Task: estimate the DFT (PBEsol) result for orthorhombic LaZnGe (#63).
Answer: density of states within about 0.4 eV of the Fermi level 0.608 states/eV per atom, shear modulus (Hill average) 57.73 GPa, Young's modulus (Hill average) 139.5 GPa, Poisson's ratio (Hill average) 0.208, longitudinal speed of sound in a polycrystal 4.778 km/s and transverse speed of sound in a polycrystal 2.900 km/s

Q: What does hybrid DFT (HSE06) give for the (110) surface of tetragonal TaNbSn (#107) (12.4 Å slab)?
A: The calculated band gap is 0.00 eV.